First-principles data

cubic ruthenium monosilicide (Pm-3m), niobium diffusion by exchange with a vacancy, on the Si sublattice, in a pair with one Si vacancy | RPBE on r²SCAN geometries (remark: the same calculation in r2SCAN missed its lab check; may not be converged with the cell's size) | extrinsic diffusion activation energy (fixed vacancy concentration) 3.39 eV
cubic AlOs (Pm-3m), scandium diffusion by exchange with a vacancy, initial configuration Sc on Os site plus V(Os), ground-state pair has Sc shifted to the Al site | PBEsol on r²SCAN geometries (remark: the same calculation in r2SCAN missed its lab check; an upper bound) | extrinsic diffusion activation energy (fixed vacancy concentration) 2.79 eV
cubic RuTi (Pm-3m), rhodium diffusion by exchange with a vacancy, initial configuration Rh on Ti site plus V(Ti), ground-state pair has Rh shifted to the Ru site | r2SCAN meta-GGA (remark: this method missed its lab check; an upper bound) | extrinsic diffusion activation energy (fixed vacancy concentration) 2.54 eV
IrAl (Pm-3m), Pd migration by the vacancy mechanism, on Ir's site, paired with a vacancy of Ir | optB86b-vdW on r²SCAN geometries (remark: the same calculation in r2SCAN missed its lab check; an upper bound) | extrinsic diffusion activation energy (fixed vacancy concentration) 4.45 eV
tetragonal iridium oxide (P42/mnm), cobalt diffusion by exchange with a vacancy, on the Ir sublattice, in a pair with one Ir vacancy | RPBE on r²SCAN geometries (remark: the same calculation in r2SCAN missed its lab check; a lower path may be missing) | extrinsic diffusion activation energy (fixed vacancy concentration) 3.69 eV
trigonal Al3Ni2 (P-3m1), hafnium diffusion by exchange with a vacancy, initial configuration Hf on Ni site plus V(Ni), ground-state pair has Hf shifted to the Al site | optB86b-vdW on r²SCAN geometries (remark: the same calculation in r2SCAN missed its lab check; may not be converged with the cell's size; an upper bound) | extrinsic diffusion activation energy (fixed vacancy concentration) 0.60 eV
TiSi (Pnma), Co migration by the vacancy mechanism, on Si's site, paired with a vacancy of Si, axes b < c < a | optB86b-vdW on r²SCAN geometries (remark: the same calculation in r2SCAN missed its lab check) | extrinsic diffusion activation energy (fixed vacancy concentration) 2.38 eV
cubic hafnium carbide (Fm-3m), calcium diffusion by exchange with a vacancy, on the Hf sublattice, in a pair with one Hf vacancy | PBEsol on r²SCAN geometries (remark: the same calculation in r2SCAN missed its lab check; an upper bound; a lower path may be missing) | extrinsic diffusion activation energy (fixed vacancy concentration) 3.57 eV